Calculated properties

| Crystal | Symmetry | Case | Theory | Calculated occupied-unoccupied gap [eV] | Total spin moment per cell [μB] | Largest local magnetic moment (spin contribution) [μB] |
|---|---|---|---|---|---|---|
| tetragonal In5Al2As7 | I-4m2 | substitutional Ti on the In site (Ti_{In}) (site 3 of 3), 1-in-10 replacement | HISS | 1.446 | 1 | 0.948 |